{"formula": "tetragonal Zn4Ge3Se10", "sg": "No. 122", "xc": "AMSET (on r2SCAN's bands)", "electron mobility in the photodiode [cm² V⁻¹ s⁻¹]": 76.6, "μp in the photodiode [cm² V⁻¹ s⁻¹]": 22.2}
{"formula": "Cd2(CN2)F2", "sg": "P-3m1", "case": "wavelength: 248, thickness: 2000, diameter: 50, bias: 3, gap: HSE06, bands: semilocal", "xc": "AMSET (on r2SCAN's bands)", "electron mobility in the photodiode [cm² V⁻¹ s⁻¹]": 23.8, "μp in the photodiode [cm² V⁻¹ s⁻¹]": 1.5}
{"formula": "orthorhombic RuTeSe", "sg": "No. 31", "case": "wavelength: 670, thickness: 2500, diameter: 30, bias: 5, gap: HSE06, bands: semilocal", "xc": "AMSET (on r2SCAN's bands)", "electron mobility in the photodiode [cm² V⁻¹ s⁻¹]": 83.5, "μp in the photodiode [cm² V⁻¹ s⁻¹]": 158.0}
{"formula": "Ruddlesden–Popper Ba3Zr2O7", "case": "wavelength: 193, thickness: 2000, diameter: 80, bias: 5, gap: HSE06, bands: semilocal", "xc": "AMSET (on r2SCAN's bands)", "electron mobility in the photodiode [cm² V⁻¹ s⁻¹]": 47.4, "μp in the photodiode [cm² V⁻¹ s⁻¹]": 3.8}
{"formula": "tetragonal Cd2GeSiAs4", "sg": "No. 82", "case": "wavelength: 850, thickness: 800, diameter: 10, bias: 2.8, gap: HSE06, bands: hse06", "xc": "AMSET (on HSE06's bands)", "electron mobility in the photodiode [cm² V⁻¹ s⁻¹]": 3758.0, "μp in the photodiode [cm² V⁻¹ s⁻¹]": 470.0}
{"formula": "sillenite bismuth silicon oxide", "case": "wavelength: 248, thickness: 2000, diameter: 50, bias: 3, gap: HSE06, bands: semilocal", "xc": "AMSET (on r2SCAN's bands)", "electron mobility in the photodiode [cm² V⁻¹ s⁻¹]": 12.3, "μp in the photodiode [cm² V⁻¹ s⁻¹]": 5.2}
{"formula": "monoclinic aluminium antimonate", "sg": "No. 13", "case": "wavelength: 193, thickness: 2000, diameter: 80, bias: 5, gap: HSE06, bands: semilocal", "xc": "AMSET (on r2SCAN's bands)", "electron mobility in the photodiode [cm² V⁻¹ s⁻¹]": 267.6, "μp in the photodiode [cm² V⁻¹ s⁻¹]": 9.3}
{"formula": "orthorhombic ThSn2O6", "sg": "No. 29", "case": "wavelength: 248, thickness: 2000, diameter: 80, bias: 5, gap: HSE06, bands: semilocal", "xc": "AMSET (on r2SCAN's bands)", "electron mobility in the photodiode [cm² V⁻¹ s⁻¹]": 92.7, "μp in the photodiode [cm² V⁻¹ s⁻¹]": 2.9}
{"formula": "tetragonal Zn6Ge5SiAs12", "sg": "No. 82", "case": "wavelength: 630, thickness: 500, diameter: 5, bias: 0, gap: HSE06, bands: semilocal", "xc": "AMSET (on r2SCAN's bands)", "electron mobility in the photodiode [cm² V⁻¹ s⁻¹]": 10494.1, "μp in the photodiode [cm² V⁻¹ s⁻¹]": 766.0}
{"formula": "rhombohedral Bi6MoO12", "sg": "No. 148", "xc": "AMSET (on r2SCAN's bands)", "electron mobility in the photodiode [cm² V⁻¹ s⁻¹]": 21.4, "μp in the photodiode [cm² V⁻¹ s⁻¹]": 16.6}
{"formula": "tetragonal HgAl2SiSb4", "sg": "No. 82", "case": "wavelength: 940, thickness: 600, diameter: 5, bias: 1.2, gap: HSE06, bands: hse06", "xc": "AMSET (on HSE06's bands)", "electron mobility in the photodiode [cm² V⁻¹ s⁻¹]": 899.4, "μp in the photodiode [cm² V⁻¹ s⁻¹]": 424.6}
{"formula": "Mg2Al2C2S", "sg": "R-3m", "case": "wavelength: 300, thickness: 2000, diameter: 50, bias: 3, gap: HSE06, bands: semilocal", "xc": "AMSET (on r2SCAN's bands)", "electron mobility in the photodiode [cm² V⁻¹ s⁻¹]": 265.9, "μp in the photodiode [cm² V⁻¹ s⁻¹]": 40.4}
{"formula": "orthorhombic Sr2Ga2O5", "sg": "No. 46", "case": "wavelength: 248, thickness: 2000, diameter: 80, bias: 5, gap: HSE06, bands: semilocal", "xc": "AMSET (on r2SCAN's bands)", "electron mobility in the photodiode [cm² V⁻¹ s⁻¹]": 86.2, "μp in the photodiode [cm² V⁻¹ s⁻¹]": 8.3}
{"formula": "rhombohedral Ru4Te7Se", "sg": "No. 146", "case": "wavelength: 670, thickness: 2500, diameter: 30, bias: 5, gap: HSE06, bands: semilocal, shift: 0.13", "xc": "AMSET (on r2SCAN's bands)", "remark": "with an input set by hand", "electron mobility in the photodiode [cm² V⁻¹ s⁻¹]": 446.3, "μp in the photodiode [cm² V⁻¹ s⁻¹]": 36.1}
{"formula": "tetragonal Al2CS", "sg": "No. 122", "case": "wavelength: 355, thickness: 2000, diameter: 80, bias: 5, gap: HSE06, bands: semilocal", "xc": "AMSET (on r2SCAN's bands)", "electron mobility in the photodiode [cm² V⁻¹ s⁻¹]": 393.1, "μp in the photodiode [cm² V⁻¹ s⁻¹]": 65.8}
{"formula": "Tl6PbBr8", "sg": "R-3", "xc": "AMSET (on r2SCAN's bands)", "electron mobility in the photodiode [cm² V⁻¹ s⁻¹]": 1.7, "μp in the photodiode [cm² V⁻¹ s⁻¹]": 1.7}